| crystal | space group | case | method | remark | result |
|---|---|---|---|---|---|
| diamond(100)-2×1, clean, symmetric-dimer model | - | C atom (bonded to H and 2 C, and to C of the surface) of intact adsorbed acetylacetone (enol), coverage 0.99 × 10¹⁴ cm⁻² | HSE06 ΔSCF on r2SCAN+rVV10 geometries | not checked against measurements; at best metastable, as a reacted form is lower | core-level C 1s binding-energy shift (relative to C bonded to H and 2 C in gaseous Hacac) 0.19 eV |
| Au (gold) | Fm-3m | indium–vacancy pair moving on the gold sublattice, path: the lowest for long-range travel | RPBE | - | migration barrier 0.45 eV |
| amorphous indium-zinc oxide (2:1 In:Zn) | - | In atom (bonded to 5 O; 3.57 Å from the defect) at interstitial H (charge -1; as a hydroxyl; nearest metals Zn at 2.4 Å, Zn at 2.5 Å, In at 2.7 Å, In at 2.8 Å and In at 3.0 Å) | r²SCAN | not checked against measurements; a learned potential made the glass; metals trap two of the electrons, and in HSE06 such forms are almost never as stable as charge +1; includes a lasting rearrangement of the glass; without the cell's charged background, about 0.2 eV higher per unit of positive charge; with the core hole its sign may differ | initial-state In 1s binding-energy shift (relative to its element's mean in the defect-free film) 0.42 eV; initial-state In 1s binding-energy shift (relative to the same atom without the defect) 0.41 eV |
| La-substituted Pbca ZrO2 (antipolar orthorhombic), La/(all cations) = 12.5%, compensating O vacancy site fraction = 3.12% | - | εxx = εyy = 0% referred to the polar phase's (111) plane, this phase's own lowest-energy orientation, one SQS realization, Zr28La4O62 | GGA-PBEsol | not checked against measurements | shortest edge of the pseudocubic cell 5.130 Å; middle edge of the pseudocubic cell 5.167 Å; longest edge of the pseudocubic cell 5.244 Å |
| ordered AlSb<sub>0.125</sub>As<sub>0.875</sub> | F-43m, cubic | aluminum-site bismuth, ordered-alloy host, Wyckoff position 16e, coordinated by 4 As atoms (mean bond length 2.48 Å) | r2SCAN with HSE06 band edges | spin-orbit coupling matters here, and is left out | transition level above valence band (+1/0) 0.73 eV; transition level below conduction band (+1/0) 0.93 eV |
| amorphous phase of Si4O5N2 | - | reaction Si-N + HBr → Si-Br + H-N of one molecule with one Si-N bond, TS, representative 1.73 Å bond, attacked Si with 2 O + 2 N neighbours, leaving N with 3 Si neighbours at 107° and 129° to the bond | r2SCAN+rVV10 | a learned potential made the glass; the highest of 2 saddles; the attacked bond doesn't fully break | Bader charge of the attacked Si 3.17 e; Bader charge of the leaving N -2.14 e; Bader charge of the molecule's Br -0.57 e; Bader charge of the transferred H 0.41 e |
| TiN(111) terminated by a full NH layer at the next N lattice sites | - | reaction N-H* + Si2Cl6 → N-Si(SiCl3)Cl2* + HCl (first ligand exchange; SiCl3 = trichlorosilyl), lateral cell area of 0.93 nm² | RPBE//r2SCAN+rVV10 | r2SCAN+rVV10 missed its lab check on barriers; a lower path may exist | activation barrier (from the adsorbed state) 1.93 eV; transition-state energy (relative to the separated reactants) 2.35 eV; reverse barrier (largest rise from a minimum to a saddle) 0.47 eV; overall barrier (largest rise from any state to a later one, desorption included) 2.35 eV |
| In on P's site near the interface of Al2O3 on In-terminated InP(001) | - | 4.7 Å into the InP from interface 2, the lower cation-terminated (001) face of InP against Al2O3, at a site bonded to 4 In | HSE06 | one site in one model; includes a wider rearrangement of the stack; not converged with the cell's size; this method missed its lab check | vertical level above valence band of InP (charge +3 to +2) 0.77 eV; relaxation energy after the vertical transition (charge +3 to +2) 0.36 eV; vertical level above valence band of InP (charge +2 to +3) 0.06 eV; relaxation energy after the vertical transition (charge +2 to +3) 0.35 eV; mass-weighted displacement ΔQ between the charge states (+3/+2) 4.8 amu^½ Å |
| otherwise bare InSb(110) | - | reaction H2(g) + Cl* → H* + HCl(g) (exchange with a surface group; the molecule's H atom bonds to the surface group's Cl atom, and the rest of the molecule stays on the surface) at a surface In atom, H on an adjacent Sb, 1.80 nm² surface cell | transition-state theory on RPBE//r2SCAN+rVV10 | not checked against measurements | log10 of the rate of crossing the barrier in s⁻¹ (from the gas at 1 Torr, per free site, 300 °C) -6.0; log10 of the rate of crossing the barrier in s⁻¹ (from the gas at 1 Torr, per free site, 400 °C) -4.5; log10 of the rate of crossing the barrier in s⁻¹ (from the gas at 1 Torr, per free site, 500 °C) -3.4 |
| substitutional titanium on the silicon site in the vicinity of the polar-face 4H-SiC/SiO2 interface | - | in 4H-SiC, 1.3 Å from C-face SiO2/4H-SiC(000-1) interface 2, site coordinated by 4 C | r²SCAN | one site in one model; one charge is only metastable | transition level above valence band of 4H-SiC (+1/0) -0.10 eV; transition level above valence band of 4H-SiC (0/-1) 2.73 eV |
| aqueous cleavage of the Ti-N bond of Ti(OOH)(OH)2-NHTi(OH)3 (a cluster model of titanium nitride in peroxide) by H3PO4 | - | 3 additional explicit water molecules, 1 M etchant, pathway in which the metal first binds the incoming group | ωB97M-V/SMD//B3LYP-D4 | this method missed its lab check; the metal has fewer neighbors than in many solids, so may react far more easily than its film; the metal may hold too few waters; ωB97M-V's barriers on metals are below measured ones; forms with a further bridge, which can be much lower, were left out | Gibbs energy barrier at 25 °C (largest rise from the reactants or any minimum reached first) 31.2 kJ/mol; log10 of the Eyring rate per bond in s⁻¹ (25 °C, 1 mol/L of etchant) 7.3 |
| a shorted capacitor of polar (Pca21) Hf0.5Zr0.5O2 (001) between Ti-ended TiN(111) electrodes | - | 8 cation planes thick, ordered alloy, rock-salt TiN strained to fit the film, abrupt single-domain model, polarization counted from cubic fluorite, with 1/2 H added for each outermost cation at its top interface, polarized toward the top interface | PBEsol with a finer k-mesh on r2SCAN+rVV10 geometries | the same calculation in HSE06 missed its lab check | electron barrier (interface that the polarization points away from) 0.82 eV; electron barrier (interface that the polarization points toward) 1.28 eV; hole barrier (interface that the polarization points away from) 3.24 eV; hole barrier (interface that the polarization points toward) 2.78 eV |
| InAlP2 (P-4m2) with 3.12% of the P sites occupied by Te (6.8×10²⁰ cm⁻³) | - | neutral dopants arranged periodically in an ordered alloy, fixed undoped r2SCAN cell, without spin-orbit interaction | r²SCAN | the same calculation in HSE06 missed its lab check | optical effective mass along c (undoped host with as many electrons in rigid bands) 0.335 m_e; optical effective mass perpendicular to c (undoped host with as many electrons in rigid bands) 0.499 m_e |
| tetragonal rutile tin(IV) oxide | - | Fe(Sn) center, total spin moment of 4 μB in the 0 charge state and 5 μB in the -1 charge state | HISS | such values missed their lab check | relaxation energy (charge 0, from the geometry of charge -1) 0.88 eV; Huang Rhys factor (charge 0, from the geometry of charge -1) 17; effective phonon energy (charge 0, along the 0/-1 configuration coordinate) 46 meV; relaxation energy (charge -1, from the geometry of charge 0) 1.14 eV; Huang Rhys factor (charge -1, from the geometry of charge 0) 21; effective phonon energy (charge -1, along the 0/-1 configuration coordinate) 50 meV |
| SiO2 on Si0.75Ge0.25(110) strained to Si | - | Si dangling bond (backed by three Si, a centre of the Pb family) near the interface, 0.7 Å into the Si0.75Ge0.25 from interface 2, total charge 0, reaction: Si• + HF → Si-F + H | r2SCAN+rVV10 + transition-state theory with a kT/h prefactor | one path at one site in one model; the released atom ends up bonded, not free; not checked against measurements | log10 of the zero-point-corrected forward rate per second (at 125 °C) 3.7; log10 of the zero-point-corrected forward rate per second (at 400 °C) 7.7; log10 of the zero-point-corrected reverse rate per second (at 125 °C) -1.4; log10 of the zero-point-corrected reverse rate per second (at 400 °C) 4.7 |
| hydroxylated α-Al2O3(0001), with 15.3 bridging OH per nm² | - | O atom (in a molecule with no bond to the surface; bonded to H and C; accepting 2 H bonds from O, donating an H bond to O) of intact adsorbed BuOH, coverage 0.73 per nm² | HSE06 ΔSCF on r2SCAN+rVV10 geometries | - | core-level O 1s binding energy (from the vacuum level of the adsorbate-free surface, calibrated to one measured line) 536.69 eV; core-level O 1s binding-energy shift (relative to the substrate's own line) 2.53 eV |